Calculated properties

## rhombohedral CeCr₄S₈ (space group No. 166)
r2SCAN meta-GGA results
DOS effective mass m_d* of the conduction band: 22 mₑ
effective conduction band density of states (300 K): 2.6e+21 cm^-3
energy difference from the first conduction band to the next with the same spin: 0.07 eV
opposite-spin CB edge relative to the overall CB minimum: 0.32 eV
effective mass of a hole (m*_h): 3.6 mₑ
hole DOS effective mass: 8.2 mₑ

## trigonal Cs₃TlTe₂O₈ (space group No. 164)
r2SCAN meta-GGA results
DOS effective mass m_d* of the conduction band: 0.81 mₑ
effective conduction band density of states (300 K): 1.8e+19 cm^-3
energy difference between the first and second conduction bands: 1.11 eV
effective mass of a hole (m*_h): 3.7 mₑ
hole DOS effective mass: 5.5 mₑ
N_v at 300 K: 3.2e+20 cm^-3

## monoclinic Na₃In(PO₄)₂ (space group No. 14)
r2SCAN meta-GGA results
DOS effective mass m_d* of the conduction band: 0.52 mₑ
effective conduction band density of states (300 K): 9.5e+18 cm^-3
energy difference between the first and second conduction bands: 0.38 eV
effective mass of a hole (m*_h): 6.3 mₑ
hole DOS effective mass: 7.2 mₑ
N_v at 300 K: 4.8e+20 cm^-3

## CsZn2AsH2 (space group Cmcm)
r2SCAN meta-GGA results
DOS effective mass m_d* of the conduction band: 2.0 mₑ
effective conduction band density of states (300 K): 6.9e+19 cm^-3
energy difference between the first and second conduction bands: 0.58 eV
effective mass of a hole (m*_h): 1.3 mₑ
hole DOS effective mass: 2.3 mₑ
N_v at 300 K: 8.5e+19 cm^-3

## cation-ordered rock-salt lithium orthoniobate
r2SCAN meta-GGA results
DOS effective mass m_d* of the conduction band: 3.0 mₑ
effective conduction band density of states (300 K): 1.3e+20 cm^-3
energy difference between the first and second conduction bands: 0.00 eV
effective mass of a hole (m*_h): 9.4 mₑ
hole DOS effective mass: 17 mₑ
N_v at 300 K: 1.7e+21 cm^-3

## LaIn3Se6 (space group P21/m)
r2SCAN+rVV10 results
DOS effective mass m_d* of the conduction band: 0.13 mₑ
effective conduction band density of states (300 K): 1.2e+18 cm^-3
energy difference between the first and second conduction bands: 0.48 eV
effective mass of a hole (m*_h): 1.1 mₑ
hole DOS effective mass: 2.3 mₑ
N_v at 300 K: 8.7e+19 cm^-3

## K2NaCaCl5 (space group Cmc21)
r2SCAN+rVV10 results
DOS effective mass m_d* of the conduction band: 0.49 mₑ
effective conduction band density of states (300 K): 8.7e+18 cm^-3
energy difference between the first and second conduction bands: 0.11 eV
effective mass of a hole (m*_h): 15 mₑ
hole DOS effective mass: 13 mₑ
N_v at 300 K: 1.1e+21 cm^-3

## monoclinic C₄H₅N₃S (space group No. 14)
r2SCAN+rVV10 results
DOS effective mass m_d* of the conduction band: 8.3 mₑ
effective conduction band density of states (300 K): 6e+20 cm^-3
energy difference between the first and second conduction bands: 0.00 eV
effective mass of a hole (m*_h): 6.4 mₑ
hole DOS effective mass: 8.0 mₑ
N_v at 300 K: 5.7e+20 cm^-3

## Sr2GaO3Br (space group P4/nmm)
r2SCAN+rVV10 results
DOS effective mass m_d* of the conduction band: 0.41 mₑ
effective conduction band density of states (300 K): 6.6e+18 cm^-3
energy difference between the first and second conduction bands: 0.14 eV
effective mass of a hole (m*_h): 1.7 mₑ
hole DOS effective mass: 3.3 mₑ
N_v at 300 K: 1.5e+20 cm^-3

## rhombohedral barium hexafluoroiridate(IV) (space group No. 148)
r2SCAN meta-GGA results
DOS effective mass m_d* of the conduction band: 13 mₑ
effective conduction band density of states (300 K): 1.1e+21 cm^-3
energy difference from the first conduction band to the next with the same spin: 2.81 eV
opposite-spin CB edge relative to the overall CB minimum: 2.55 eV
effective mass of a hole (m*_h): 22 mₑ
hole DOS effective mass: 19 mₑ

## rutile-type vanadium(II) fluoride
r2SCAN+U results
DOS effective mass m_d* of the conduction band: 0.58 mₑ
effective conduction band density of states (300 K): 1.1e+19 cm^-3
energy difference from the first conduction band to the next with the same spin: 0.69 eV
effective mass of a hole (m*_h): 5.9 mₑ
hole DOS effective mass: 6.6 mₑ
N_v at 300 K: 4.3e+20 cm^-3

## trigonal Sn₂PoS₆ (space group No. 162)
r2SCAN+rVV10 results
DOS effective mass m_d* of the conduction band: 1.6 mₑ
effective conduction band density of states (300 K): 5e+19 cm^-3
energy difference between the first and second conduction bands: 0.00 eV
effective mass of a hole (m*_h): 1.4 mₑ
hole DOS effective mass: 2.6 mₑ
N_v at 300 K: 1e+20 cm^-3

## monoclinic FeP₂O₇ (space group No. 12)
r2SCAN+U results
DOS effective mass m_d* of the conduction band: 19 mₑ
effective conduction band density of states (300 K): 2e+21 cm^-3
energy difference from the first conduction band to the next with the same spin: 0.04 eV
effective mass of a hole (m*_h): 2.6 mₑ
hole DOS effective mass: 3.6 mₑ
N_v at 300 K: 1.7e+20 cm^-3

## orthorhombic CsHgNpTe₃ (space group No. 63)
r2SCAN+rVV10 results
DOS effective mass m_d* of the conduction band: 0.24 mₑ
effective conduction band density of states (300 K): 3e+18 cm^-3
energy difference from the first conduction band to the next with the same spin: 0.54 eV
opposite-spin CB edge relative to the overall CB minimum: 0.06 eV
effective mass of a hole (m*_h): 0.58 mₑ
hole DOS effective mass: 0.74 mₑ

## monoclinic SrAg₂SnSe₂S₂ (space group No. 5)
r2SCAN+rVV10 results
DOS effective mass m_d* of the conduction band: 0.29 mₑ
effective conduction band density of states (300 K): 3.9e+18 cm^-3
energy difference between the first and second conduction bands: 1.38 eV
effective mass of a hole (m*_h): 0.40 mₑ
hole DOS effective mass: 0.44 mₑ
N_v at 300 K: 7.2e+18 cm^-3

## NbON (space group P21/m)
r2SCAN meta-GGA results
DOS effective mass m_d* of the conduction band: 0.67 mₑ
effective conduction band density of states (300 K): 1.4e+19 cm^-3
energy difference between the first and second conduction bands: 1.38 eV
effective mass of a hole (m*_h): 1.3 mₑ
hole DOS effective mass: 2.0 mₑ
N_v at 300 K: 7.1e+19 cm^-3

## rhombohedral chromium diselenide (space group No. 160)
r2SCAN+rVV10 results
DOS effective mass m_d* of the conduction band: 3.5 mₑ
effective conduction band density of states (300 K): 1.6e+20 cm^-3
energy difference from the first conduction band to the next with the same spin: 0.03 eV
effective mass of a hole (m*_h): 0.88 mₑ
hole DOS effective mass: 2.3 mₑ
N_v at 300 K: 8.5e+19 cm^-3

## orthorhombic Tl₂HgCl₂ (space group No. 63)
r2SCAN+rVV10 results
DOS effective mass m_d* of the conduction band: 0.40 mₑ
effective conduction band density of states (300 K): 6.3e+18 cm^-3
energy difference between the first and second conduction bands: 0.22 eV
effective mass of a hole (m*_h): 0.39 mₑ
hole DOS effective mass: 0.44 mₑ
N_v at 300 K: 7.3e+18 cm^-3

## monoclinic CsAgPS₃ (space group No. 12)
r2SCAN+rVV10 results
DOS effective mass m_d* of the conduction band: 0.97 mₑ
effective conduction band density of states (300 K): 2.4e+19 cm^-3
energy difference between the first and second conduction bands: 0.69 eV
effective mass of a hole (m*_h): 1.7 mₑ
hole DOS effective mass: 2.3 mₑ
N_v at 300 K: 8.7e+19 cm^-3

## Ba2Nd2Fe4O11 (space group Cmmm)
r2SCAN+U results
DOS effective mass m_d* of the conduction band: 2.0 mₑ
effective conduction band density of states (300 K): 7.1e+19 cm^-3
energy difference from the first conduction band to the next with the same spin: 0.18 eV
effective mass of a hole (m*_h): 2.3 mₑ
hole DOS effective mass: 5.6 mₑ
N_v at 300 K: 3.4e+20 cm^-3

## orthorhombic LiCu₃S₂ (space group No. 72)
r2SCAN meta-GGA results
DOS effective mass m_d* of the conduction band: 0.28 mₑ
effective conduction band density of states (300 K): 3.8e+18 cm^-3
energy difference between the first and second conduction bands: 1.07 eV
effective mass of a hole (m*_h): 1.2 mₑ
hole DOS effective mass: 1.6 mₑ
N_v at 300 K: 5e+19 cm^-3

## rhombohedral NiMoF₆ (space group No. 148)
r2SCAN+U results
DOS effective mass m_d* of the conduction band: 18 mₑ
effective conduction band density of states (300 K): 1.9e+21 cm^-3
energy difference from the first conduction band to the next with the same spin: 1.74 eV
opposite-spin CB edge relative to the overall CB minimum: 1.14 eV
effective mass of a hole (m*_h): 15 mₑ
hole DOS effective mass: 16 mₑ

## orthorhombic BiRhO₃ (space group No. 63)
r2SCAN meta-GGA results
DOS effective mass m_d* of the conduction band: 1.8 mₑ
effective conduction band density of states (300 K): 5.9e+19 cm^-3
energy difference between the first and second conduction bands: 0.14 eV
effective mass of a hole (m*_h): 1.6 mₑ
hole DOS effective mass: 2.9 mₑ
N_v at 300 K: 1.3e+20 cm^-3

## rhombohedral TiGeO₃ (space group No. 148)
r2SCAN+U+rVV10 results
DOS effective mass m_d* of the conduction band: 7.8 mₑ
effective conduction band density of states (300 K): 5.4e+20 cm^-3
energy difference between the first and second conduction bands: 0.09 eV
effective mass of a hole (m*_h): 0.60 mₑ
hole DOS effective mass: 0.60 mₑ
N_v at 300 K: 1.2e+19 cm^-3

## monoclinic Cd₃AsIBr₂ (space group No. 6)
r2SCAN+rVV10 results
DOS effective mass m_d* of the conduction band: 0.17 mₑ
effective conduction band density of states (300 K): 1.8e+18 cm^-3
energy difference between the first and second conduction bands: 0.91 eV
effective mass of a hole (m*_h): 0.39 mₑ
hole DOS effective mass: 0.93 mₑ
N_v at 300 K: 2.3e+19 cm^-3

## triclinic C₉H₁₀N₂O₄ (space group No. 2)
r2SCAN+rVV10 results
DOS effective mass m_d* of the conduction band: 8.4 mₑ
effective conduction band density of states (300 K): 6.1e+20 cm^-3
energy difference between the first and second conduction bands: 0.10 eV
effective mass of a hole (m*_h): 8.1 mₑ
hole DOS effective mass: 9.8 mₑ
N_v at 300 K: 7.6e+20 cm^-3

## monoclinic BiInGeO₅ (space group No. 15)
r2SCAN meta-GGA results
DOS effective mass m_d* of the conduction band: 2.6 mₑ
effective conduction band density of states (300 K): 1e+20 cm^-3
energy difference between the first and second conduction bands: 1.05 eV
effective mass of a hole (m*_h): 2.7 mₑ
hole DOS effective mass: 7.1 mₑ
N_v at 300 K: 4.7e+20 cm^-3

## monoclinic K₃LaPu₂S₆ (space group No. 12)
r2SCAN+rVV10 results
DOS effective mass m_d* of the conduction band: 7.8 mₑ
effective conduction band density of states (300 K): 5.5e+20 cm^-3
energy difference from the first conduction band to the next with the same spin: 0.02 eV
opposite-spin CB edge relative to the overall CB minimum: 0.81 eV
effective mass of a hole (m*_h): 8.6 mₑ
hole DOS effective mass: 3.8 mₑ

## Cs3LiPa2Se6 (space group C2/m)
r2SCAN+rVV10 results
DOS effective mass m_d* of the conduction band: 2.9 mₑ
effective conduction band density of states (300 K): 1.2e+20 cm^-3
energy difference from the first conduction band to the next with the same spin: 0.05 eV
hole DOS effective mass: 29 mₑ
N_v at 300 K: 3.9e+21 cm^-3
splitting between the top valence band and the next same-spin band: 1.85 eV

## orthorhombic CaAc₂H₈ (space group No. 71)
r2SCAN meta-GGA results
DOS effective mass m_d* of the conduction band: 1.1 mₑ
effective conduction band density of states (300 K): 2.9e+19 cm^-3
energy difference between the first and second conduction bands: 2.07 eV
effective mass of a hole (m*_h): 0.60 mₑ
hole DOS effective mass: 1.2 mₑ
N_v at 300 K: 3.3e+19 cm^-3

## orthorhombic iron(II) selenate (space group No. 62)
r2SCAN+U results
DOS effective mass m_d* of the conduction band: 0.51 mₑ
effective conduction band density of states (300 K): 9.1e+18 cm^-3
energy difference from the first conduction band to the next with the same spin: 1.16 eV
effective mass of a hole (m*_h): 28 mₑ
hole DOS effective mass: 15 mₑ
N_v at 300 K: 1.5e+21 cm^-3

## hexagonal Cs₂HgF₆ (space group No. 186)
r2SCAN meta-GGA results
DOS effective mass m_d* of the conduction band: 20 mₑ
effective conduction band density of states (300 K): 2.2e+21 cm^-3
energy difference from the first conduction band to the next with the same spin: 0.00 eV
effective mass of a hole (m*_h): 33 mₑ
hole DOS effective mass: 18 mₑ
N_v at 300 K: 2e+21 cm^-3